First-principles data

* Sc4TiO4Se4 (C2/m): MACE-MPA-0 (machine-learned potential) bulk elastic modulus 80 GPa
* Ra2TeH2 (I4/mmm, No. 139): vdW-DF2 bulk elastic modulus 27 GPa